According to r²SCAN, orthorhombic BaAgIn$_{3}$ (Cmcm, #63) has a mean Bader charge on barium atoms of 1.26 e, a mean Bader charge on silver atoms of -0.67 e and a mean Bader charge on indium atoms of -0.20 e.
According to r2SCAN+rVV10, triclinic K$_{3}$Pb$_{2}$Cl$_{8}$ (P-1, #2) has a mean Bader charge on potassium atoms of 0.86 e, a mean Bader charge on lead atoms of 1.40 e and a mean Bader charge on chlorine atoms of -0.67 e.
At the r2SCAN+U level, orthorhombic In$_{2}$TiO$_{3}$ (Pnma, #62) shows a mean Bader charge on indium atoms of 0.76 e, a mean Bader charge on titanium atoms of 2.30 e and a mean Bader charge on oxygen atoms of -1.27 e.
At the r2SCAN+rVV10 level, monoclinic YAuTe$_{2}$ (Cc, #9) shows a mean Bader charge on yttrium atoms of 1.85 e, a mean Bader charge on gold atoms of -0.40 e and a mean Bader charge on tellurium atoms of -0.73 e.
According to r²SCAN, YScRuSi2 (I-4m2) has a mean Bader charge on yttrium atoms of 1.67 e, a mean Bader charge on scandium atoms of 1.49 e, a mean Bader charge on ruthenium atoms of -1.09 e and a mean Bader charge on silicon atoms of -1.04 e.
According to r²SCAN, monoclinic Ba$_{6}$Ag$_{2}$S (P2$_{1}$/c, #14) has a mean Bader charge on barium atoms of 0.90 e, a mean Bader charge on silver atoms of -1.82 e and a mean Bader charge on sulfur atoms of -1.54 e.
According to r2SCAN+rVV10, triclinic tellurium tetraiodide (P-1, #2) has a mean Bader charge on tellurium atoms of 0.87 e and a mean Bader charge on iodine atoms of -0.22 e.
According to r²SCAN, orthorhombic NaPd$_{3}$H$_{2}$ (Cmmm, #65) has a mean Bader charge on sodium atoms of 0.79 e, a mean Bader charge on palladium atoms of -0.17 e and a mean Bader charge on hydrogen atoms of -0.14 e.
According to r2SCAN+U, orthorhombic SrCaCoF$_{7}$ (Pnma, #62) has a mean Bader charge on strontium atoms of 1.75 e, a mean Bader charge on calcium atoms of 1.70 e, a mean Bader charge on cobalt atoms of 2.01 e and a mean Bader charge on fluorine atoms of -0.78 e.
According to r²SCAN, orthorhombic CaLuNi$_{2}$Al$_{4}$ (Amm2, #38) has a mean Bader charge on calcium atoms of 1.31 e, a mean Bader charge on lutetium atoms of 1.53 e, a mean Bader charge on nickel atoms of -3.07 e and a mean Bader charge on aluminum atoms of 0.82 e.
According to r²SCAN, tetragonal CaMg$_{2}$Pt$_{2}$ (P4/mbm, #127) has a mean Bader charge on calcium atoms of 1.33 e, a mean Bader charge on magnesium atoms of 1.57 e and a mean Bader charge on platinum atoms of -2.23 e.
At the r2SCAN+rVV10 level, triclinic C$_{11}$H$_{16}$N$_{4}$O$_{2}$S (P-1, #2) shows a mean Bader charge on carbon atoms of 0.24 e, a mean Bader charge on hydrogen atoms of 0.18 e, a mean Bader charge on oxygen atoms of -1.22 e, a mean Bader charge on nitrogen atoms of -0.81 e and a mean Bader charge on sulfur atoms of 0.21 e.